DFT results

Calculations on an adatom of Ti on the Se face on free-standing monolayer MoSSe (Janus 2H) with rev-vdW-DF2 (remark: the same atoms are lower as another defect; such values missed their lab check) yield a (0/+1) CTL above the VBM of 0.75 eV, a (0/+1) CTL below the CBM of 0.86 eV, a (+1/0) transition level referenced to vacuum of -5.11 eV, a (−1/0) CTL above the VBM of 1.64 eV, a (−1/0) CTL below the CBM of -0.03 eV and a (0/-1) transition level referenced to vacuum of -4.22 eV. Calculations on the O atom (of those within 4 Å) whose 1s level changes most at an O vacancy holding one H (charge -1; with two electrons trapped on metals) in amorphous indium gallium zinc oxide with an atomic ratio of In:Ga:Zn = 3:1:2 with LAK ΔSCF on r²SCAN geometries (remark: not checked against measurements; a learned potential made the glass; without the cell's charged background, about 0.2 eV higher per unit of positive charge; most sites may ionize in a larger cell; some sites include a lasting rearrangement of the glass; most sites are probably less stable than at charge +1) yield an avg. ΔBE(O 1s) (10 sites, vs. mean O BE of the defect-free film) of -0.43 eV, a ΔBE(O 1s) relative to the O mean in the defect-free film (min of 10 sites) of -0.92 eV and a maximum ΔE$_{B}$(O 1s) over 10 sites, referenced to the mean for O in the defect-free film of 0.71 eV. Calculations on the reaction O-H* + MoCl5 → O-MoCl4* + HCl at a full inhibitor layer of butanethiol (bound by BuSH + OH* → C4H9S* + H2O; 2.7 per nm²), less one molecule per cell, on amorphous TiO$_{2}$ with 4.1 OH/nm² (1.46 nm² cell, gas at 10 Pa) with transition-state theory on optB88-vdW//r²SCAN+rVV10 (remark: not checked against measurements; from a constrained structure, not a true saddle; one patch of a glass that a learned potential made; other bonds change too; the separated products may be too high; the true top may be higher; with estimated vibrations) yield a log₁₀ of the net reaction rate per surface site (s⁻¹) at 250 °C, side reactions ignored of -0.4, a log₁₀ of the net reaction rate per surface site (s⁻¹) at 400 °C, side reactions ignored of 1.0 and a log₁₀ of the net reaction rate per surface site (s⁻¹) at 550 °C, side reactions ignored of 0.6. With DFT-LDA, we obtain for the Ruddlesden-Popper phase Ba$_{3}$Ti$_{2}$O$_{7}$ ((001) film at 0% biaxial strain, space group Fmm2, the ideal Ruddlesden-Popper cell's axes a ≤ b) (remark: the same calculation in PBEsol on the r2SCAN+rVV10 structure missed its lab check) an optical dielectric constant along the a axis of 5.75, a high-frequency dielectric constant along b of 5.75 and a high-frequency dielectric constant along c of 5.50. Calculations on S incorporated on the N sublattice complexed with a N interstitial in w-aluminum nitride (charge 0, atom: S with 1 N at 1.67 Å and 4 Al at 2.13 to 2.65 Å, part of the defect) with HSE06 ΔSCF on r²SCAN geometries (remark: such values missed their lab check, which had only other elements) yield a S 2p BE shift referenced to the sulfur-on-nitrogen defect with charge +1 of -0.56 eV. With r²SCAN+rVV10, we obtain for a single Ir adatom on Ru(0001), with a quarter layer of O in hcp hollows (2×2) (including any reaction with the surface) (remark: this method missed its lab check; it reacts with the surface, and a lower structure may well be missing; the slab's magnetism may be an artefact) a −E$_{ads}$, relative to the free atom (positive for stable adsorption) of 4.94 eV. With CCSD(T)//ωB97X-D3(BJ), we obtain for the dissociation of an isolated RhBr$_{4}$ molecule into RhBr$_{3}$ and Br⁻ upon capture of a free electron (remark: not checked against measurements; a ground state's spin is unsure) a thermochemical onset at 0 K of -1.64 eV. With r²SCAN+rVV10, we obtain for the ligand transfer O* + Hacac → O-H* + acac*, which hands acac to a top Mo atom (originally bonded to 6 O) on α-MoO$_{3}$ (010), clean surface (1.29 nm² cell) (remark: not checked against measurements; the slab may be too thin) an E$_{ads}$ before reaction (negative = bound) of -0.41 eV, an energy of the product relative to the separated reactants of 0.01 eV and a reaction energy relative to the separated reactants, at the most favorable site found of -0.19 eV. Calculations on P-4m2 Si$_{3}$Ge with 4.17% P substitution on the Si sublattice (1.5×10²¹ cm⁻³) (ordered alloy, periodic array of neutral dopants, site beside 4 Si, at the undoped r2SCAN lattice, a competing form, moved to the site beside 2 Si and 2 Ge, site symmetry mm2) with r2SCAN meta-GGA (remark: not checked against measurements) yield an excess energy over the preferred structure with the dopant on a site of -42m symmetry of 0.010 eV, a mean radius R$_{1}$ of the first coordination shell of P of 2.381 Å, a shortest nearest-neighbour bond length at the phosphorus atom of 2.342 Å, a longest bond length around P of 2.421 Å and a displacement of the P atom from its ideal lattice site of 0.01 Å. With r2SCAN meta-GGA, we obtain for an O atom (bonded to 4 In; 3.22 Å from the defect) at an O vacancy (charge 0; the missing O was bonded to 1 In and 3 Zn; nearest metals In at 1.2 Å, Zn at 2.0 Å, Zn at 2.4 Å, Zn at 2.8 Å and Zn at 3.3 Å) in amorphous indium gallium zinc oxide with an atomic ratio of In:Ga:Zn = 3:1:1 (remark: such values missed their lab check; a learned potential made the glass) a ¹⁷O QCC (C_Q) of -1.67 MHz and an asymmetry parameter η of the electric field gradient tensor of 0.68. With harmonic transition-state theory on RPBE//rev-vdW-DF2, we obtain for splitting of chemisorbed SiClI$_{3}$ into adsorbed SiClI$_{2}$ and an iodine adatom on Si-terminated NiSi$_{2}$(111) a log10(k$_{rev}$/s⁻¹) at 300 °C, per site at unit coverages of -0.2 and a log10 of the reactive sticking probability at 300 °C of -11.0. With LAK on r²SCAN geometries, we obtain for an In atom (neighbours O at 2.09, 2.11, 2.13, 2.16 and 2.19 Å; nearest metal Zn at 3.03 Å; 4.77 Å from the defect) at an O vacancy (charge +1; the missing O was bonded to 2 Ga and 1 Zn; nearest metals Ga at 1.7 Å, Zn at 2.0 Å, Ga at 2.3 Å, Zn at 3.0 Å and In at 3.1 Å) in amorphous In-Ga-Zn oxide (In:Ga:Zn = 2:1:2) (remark: not checked against measurements; a learned potential made the glass; it may ionize in a larger cell; the isotropic part lacks core polarization; this form is never the stable one in HSE06) a ¹¹⁵In Fermi contact hyperfine coupling of 177 MHz, a ¹¹⁵In hyperfine coupling tensor principal component (smallest in magnitude) of 173 MHz, a ¹¹⁵In hyperfine interaction along the principal axis of second-strongest coupling of 173 MHz and a principal value of A(¹¹⁵In) with the largest magnitude of 186 MHz. Calculations on gaseous Ti(NH2)(NMe2)⁺ (doublet, cation of: amido(dimethylamido)titanium) with ωB97X-D3(BJ) yield a shortest Ti–N bond length (central atom to ligand) of 1.818 Å, a maximum centre-to-ligand Ti–N distance of 1.864 Å and a N–Ti–N angle of 126 °. With r2SCAN meta-GGA, we obtain for an O atom (bonded to 1 In, 1 Ga and 1 Zn at 1.82 to 2.10 Å) in amorphous InGaZnO4 (defect-free, quenched sample 6) (remark: such values missed their lab check; a learned potential made the glass) a ¹⁷O QCC (C_Q) of -3.19 MHz and an asymmetry parameter η of the electric field gradient tensor of 0.68. Calculations on the reaction Si-CH3 + NH3 → Si-NH2 + CH4 of one molecule with one Si-CH3 bond in organosilicate glass (SiCOH) with one methyl group to each Si (modelled as Si22C22O33H66) (at one 1.84 Å bond picked for a low transition state, with the attacked Si bonded to 3 O and 1 C, and the leaving C to 3 H and 1 Si at angles of 111°, 111° and 112° to the bond) with r²SCAN on r²SCAN+rVV10 geometries (remark: not checked against measurements; the glass is a bond-switching model) yield an insertion energy of the intact molecule from the gas phase to a site beside the bond in the empty glass of -0.11 eV. With r²SCAN-D4//PBE0-D3(BJ), we obtain for the gas-phase reaction Ti(tBu)Cl3 → TiHCl3 + Me2C=CH2 (remark: not checked against measurements) a reaction enthalpy ΔH$_{r}$ at T = 298 K of 140.3 kJ mol⁻¹. Calculations on a shorted capacitor of tetragonal (P4mm) BaTiO3 (001) between IrO2-ended SrIrO3(001) electrodes (17 cation planes thick, ending in BaO, cubic perovskite SrIrO3 strained to fit the film, abrupt single-domain model) with HSE06 band edges on the r²SCAN+rVV10 line-up (remark: this method missed its lab check; a band edge is near the Fermi level in r2SCAN+rVV10, so carriers may spill into the film) yield an n-type Schottky barrier with polarisation pointing away from the interface of 1.37 eV, an n-type SBH (polarization into the interface) of 0.58 eV, a hole barrier height for polarization directed away from the interface of 1.93 eV and a φ$_{Bp}$ at the interface where P points from the film into the electrode of 2.72 eV. Calculations on a neutral He atom interacting with a neutral Ti atom in vacuum (lowest electronic state found, head-on collision, by centre-of-mass energy) with scalar-relativistic CCSD(T) (remark: not checked against measurements) yield a closest-approach distance at 1 eV of 1.747 Å, a closest-approach distance at 3 eV of 1.369 Å, a closest-approach distance at 10 eV of 1.081 Å, a closest-approach distance at 30 eV of 0.817 Å, a closest-approach distance at 100 eV of 0.548 Å and a closest-approach distance at 300 eV of 0.3669 Å. With DLPNO-CCSD(T)/CBS//B3LYP-D4 plus ωB97M-V/SMD solvation, we obtain for the reaction of NH$_{2}$OH with Si(OH)$_{2}$(SiH$_{3}$)$_{2}$ in water to give Si(OH)$_{2}$(ONH$_{2}$)(SiH$_{3}$) and SiH$_{4}$ (undissociated molecules at 1 mol/L in pure water, no explicit solvent) (remark: checked against only a few measurements) a Gibbs free energy of reaction at 25 °C of -112.3 kJ mol⁻¹. With ωB97X-D3(BJ), we obtain for gaseous MgClI⁻ (doublet, anion of: chloroiodomagnesium) a Mg partial atomic charge (Hirshfeld) of 0.01 e, a Cl partial atomic charge (Hirshfeld) of -0.50 e, an I partial atomic charge (Hirshfeld) of -0.52 e, a spin population (Hirshfeld) of the magnesium atom of 0.85, a spin population (Hirshfeld) of the chlorine atom of 0.06 and a spin population (Hirshfeld) of the iodine atom of 0.09. Calculations on the gas-phase oxidative addition Ru(cymene) + NH3 → RuH(cymene)(NH2) (cymene: p-cymene) with transition-state theory with Eckart tunneling on r²SCAN-D4//ωB97X-D3(BJ) (ωB97X-V for some structures) (remark: the same calculation in ωB97M-V missed its lab check on rates; needs a change of spin, so may be far slower; may be far slower at low pressure) yield a log10 k (k in cm³ molecule⁻¹ s⁻¹, 100 °C, triplet path, high-pressure limit) of -9.8, a log10 k (k in cm³ molecule⁻¹ s⁻¹, 200 °C, triplet path, high-pressure limit) of -10.5, a log10 k (k in cm³ molecule⁻¹ s⁻¹, 300 °C, triplet path, high-pressure limit) of -10.9 and a log10 k (k in cm³ molecule⁻¹ s⁻¹, 400 °C, triplet path, high-pressure limit) of -11.2. With rev-vdW-DF2, we obtain for AlH(acac)* → AlH* + acac* on Rh(111) (acac: acetylacetonate) an Al–O distance in the transition state, breaking bond of 2.82 Å, a magnitude of the imaginary frequency at the transition state in the rigid-slab approximation of 95 1/cm, a Q$_{ads}$^TS (Bader, net) of 0.42 e and a zero-point energy correction to the forward activation energy of -0.09 eV. Calculations on an ordered monolayer of the phosphonic acid C11H25O3P (R-PO(OH)2 → RPO3H* + ½ H2, R = undecyl) on bare Cu(100) with optB88-vdW on rev-vdW-DF2 geometries (remark: this kind of calculation missed its lab check; at one density or more, a proton has passed between the heads, so the equation gives their average form) yield a surface density that minimises the energy per adsorbed molecule (3.94, 4.51 and 5.26 compared) of 4.51 molecules/nm². Calculations on the CH$_{3}$CCCCH$_{3}$ adsorbate on the Co/Si-terminated CoSi$_{2}$(110) facet with rev-vdW-DF2 yield a shortest interfacial C–Si bond, adsorbate C to surface Si of 1.92 Å, a shortest interfacial C–Co bond, adsorbate C to surface Co of 1.93 Å and a largest C-C bond length inside the adsorbate of 1.52 Å.